Computed values

strontium tin titanium oxide (SrSnTi<sub>2</sub>O<sub>6</sub>) [P4mm, no. 99]; r2SCAN (remark: without LO-TO splitting); maximum zone-center phonon frequency (no LO-TO splitting) 831 cm⁻¹
LiSbS<sub>2</sub> [Pmmm, no. 47]; PET-OMat-S (machine-learned potential) (remark: without LO-TO splitting); maximum zone-center phonon frequency (no LO-TO splitting) 360 cm⁻¹